{"formula": "rhombohedral Hf5Ga2C3", "sg": "R-3m", "case": "at 8 GPa", "xc": "GGA-PBEsol", "N(E) within ~0.2 eV of EF [states/eV per atom]": 0.236}
{"formula": "monoclinic InAl3SbAs3", "sg": "Pm", "xc": "HSEsol", "calculated smallest direct gap [eV]": 1.280}
{"formula": "tetragonal VRuNi2", "sg": "P4/mmm", "xc": "SOGGA", "N(E) within ~0.2 eV of EF [states/eV per atom]": 0.938, "average vF [10⁵ m/s]": 2.316, "Hill-averaged shear modulus GH [GPa]": 133.6, "Hill-averaged Young's modulus [GPa]": 344.0, "single-crystal elastic constant C11 [GPa]": 377.3, "single-crystal elastic constant C12 [GPa]": 239.3}
{"formula": "monoclinic BaPd2Sn2", "sg": "C2/m", "case": "+2.4% uniaxial strain along [100]", "xc": "r2SCAN+SOC", "N(E) within ~0.2 eV of EF [states/eV per atom]": 0.512}
{"formula": "orthorhombic MgZn2Te3", "sg": "C222_1", "xc": "r²SCAN", "lowest q = 0 optical phonon frequency ν_opt (minus sign if imaginary) [1/cm]": 52.04, "Tr(κL)/3 at room temperature [W/(m·K)]": 11.57, "orientation-averaged phonon thermal conductivity at room temperature for isotopically pure material [W/(m·K)]": 11.91}
{"formula": "tetragonal Au3PSe4", "sg": "I-42m", "xc": "PBE0", "calculated smallest direct gap [eV]": 0.455}
{"formula": "orthorhombic RbCsAuBi", "sg": "Ama2", "xc": "HSE", "remark": "without LO-TO splitting", "highest optical phonon frequency at Γ [1/cm]": 146}
{"formula": "Cu2Al3", "sg": "I4/mmm", "xc": "rev-vdW-DF2", "N(E) within ~0.2 eV of EF [states/eV per atom]": 0.339}
{"formula": "orthorhombic CaAlGaTe4", "sg": "Ama2", "xc": "GW (G₀W₀@r2SCAN)", "calculated VBM–CBM gap [eV]": 1.81}
{"formula": "PbMgCd2Zn2Se6", "sg": "Cm", "xc": "HISS", "average volume per atom [Å3/atom]": 26.6}
{"formula": "SrTiO3", "sg": "R-3", "lab value": "SrTiO3 (perovskite, Pm-3m): formation enthalpy = -397 kcal/mol (298 K)", "xc": "r2SCAN+D3(BJ)-ATM", "E_form [eV atom⁻¹]": -3.37}
{"formula": "tetragonal LaTaAs", "sg": "P4/nmm", "xc": "HSE", "single-crystal elastic constant C11 [GPa]": 129.6, "single-crystal elastic constant C12 [GPa]": 145.5, "single-crystal elastic constant C13 [GPa]": 51.62, "single-crystal elastic constant C33 [GPa]": 125.2, "single-crystal elastic constant C44 [GPa]": 55.35}
{"formula": "t-zirconium dioxide", "case": "+1% biaxial strain in the (100) plane", "lab value": "unstrained ZrO2 (P42/nmc): thermal conductivity = 2.3 W/(m K) (TZP ceramic); unstrained ZrO2 (tetragonal, P42/nmc): thermal conductivity = 2.5 W/(m K) (ceramic, 293 K, Y2O3-stabilised (Y-TZP))", "xc": "GGA-PBEsol", "lowest q = 0 optical phonon frequency ν_opt (minus sign if imaginary) [1/cm]": 75.72, "Tr(κL)/3 at room temperature [W/(m·K)]": 4.630, "κph(300 K) perpendicular to the c axis [W/(m·K)]": 5.221, "lattice thermal conductivity parallel to c (300 K) [W/(m·K)]": 3.449, "orientation-averaged phonon thermal conductivity at room temperature for isotopically pure material [W/(m·K)]": 4.643}
{"formula": "Be2LiGaSe4", "sg": "I-42m", "xc": "r²SCAN", "lowest q = 0 optical phonon frequency ν_opt (minus sign if imaginary) [1/cm]": 108.2}
{"formula": "Ta2Mo", "sg": "Cmcm", "xc": "GGA-PBEsol", "average volume per atom [Å3/atom]": 16.8}
{"formula": "Zn2SeTe", "sg": "P-4m2", "case": "+0.5% uniaxial strain along [001]", "lab value": "unstrained ZnSe0.5Te0.5 (alloy, F-43m): band gap = 2.3 eV", "xc": "HSE", "calculated smallest direct gap [eV]": 1.948}
{"formula": "tetragonal Ca4GeP", "sg": "P4/mmm", "xc": "r²SCAN", "average volume per atom [Å3/atom]": 28.4}
{"formula": "rhombohedral GaAl4AsSb4", "sg": "R3m", "xc": "r²SCAN", "Hill-averaged shear modulus GH [GPa]": 33.12, "Hill-averaged Young's modulus [GPa]": 83.26, "single-crystal elastic constant C11 [GPa]": 104.9, "single-crystal elastic constant C12 [GPa]": 34.97, "single-crystal elastic constant C13 [GPa]": 29.56, "single-crystal elastic constant C33 [GPa]": 116.2}
{"formula": "NiPt", "sg": "R-3m", "case": "on the lattice of RuPt", "xc": "GGA-PBEsol", "remark": "without LO-TO splitting", "highest optical phonon frequency at Γ [1/cm]": 215}
{"formula": "stannite-type copper cobalt tin selenide", "xc": "SCAN+rVV10", "remark": "doubtful: it includes the strain energy of another functional's geometry", "E_form [eV atom⁻¹]": -0.29}
{"formula": "V4C3", "sg": "C2/m", "xc": "PET-MAD-S 1.6 (machine-learned potential)", "lowest q = 0 optical phonon frequency ν_opt (minus sign if imaginary) [1/cm]": 212.4}
{"formula": "monoclinic AuAsCO", "sg": "P2_1/m", "xc": "DFT-LDA", "B0 [GPa]": 28}
{"formula": "rhombohedral RaSnF6", "sg": "R-3", "xc": "PET-MAD-S 1.6 (machine-learned potential)", "single-crystal elastic constant C44 [GPa]": 11.28, "νH": 0.292, "vL (polycrystal) [km/s]": 3.388, "isotropic aggregate VS [km/s]": 1.837, "Debye temperature ΘD from the average sound velocity [K]": 245.4}
{"formula": "AgAu3In8", "sg": "Pm-3m", "xc": "r²SCAN", "B0 [GPa]": 63}
{"formula": "YAlB", "sg": "Cmcm", "xc": "HSE", "calculated VBM–CBM gap [eV]": 0.00}
{"formula": "rhombohedral BaSbH", "sg": "R3m", "xc": "GGA-PBEsol", "calculated VBM–CBM gap [eV]": 0.20}
{"formula": "SrAs3", "sg": "C2/m", "xc": "HSE", "calculated VBM–CBM gap [eV]": 0.85}
{"formula": "hexagonal LaCuO2", "sg": "P6_3/mmc", "case": "-0.5% biaxial strain in the (0001) plane", "xc": "r²SCAN", "lowest q = 0 optical phonon frequency ν_opt (minus sign if imaginary) [1/cm]": 34.68, "Tr(κL)/3 at room temperature [W/(m·K)]": 13.22, "κph(300 K) perpendicular to the c axis [W/(m·K)]": 12.73, "lattice thermal conductivity parallel to c (300 K) [W/(m·K)]": 14.20, "orientation-averaged phonon thermal conductivity at room temperature for isotopically pure material [W/(m·K)]": 13.27}
{"formula": "Zr2TaC3", "sg": "Immm", "xc": "GGA-PBEsol", "calculated VBM–CBM gap [eV]": 0.00}
{"formula": "orthorhombic Mg2Cd3S4Se", "sg": "Imm2", "xc": "r²SCAN", "mass density [g/cm³]": 3.950, "mean nearest-neighbour distance [Å]": 2.505, "a [Å]": 4.138, "cell length b [Å]": 4.145, "c-axis length [Å]": 29.07, "mean bond length between the Cd site and its 4 nearest neighbours [Å]": 2.562}
{"formula": "orthorhombic FeSeS", "sg": "Pmn2_1", "xc": "r²SCAN", "a [Å]": 3.482, "cell length b [Å]": 5.588, "c-axis length [Å]": 4.610, "mass density [g/cm³]": 6.179, "mean nearest-neighbour distance [Å]": 2.269, "shortest S nearest-neighbour distance [Å]": 2.230}
{"formula": "InScCu2O2Te2", "sg": "P4mm", "xc": "SevenNet-l3i5 (machine-learned potential)", "remark": "without LO-TO splitting", "highest optical phonon frequency at Γ [1/cm]": 481}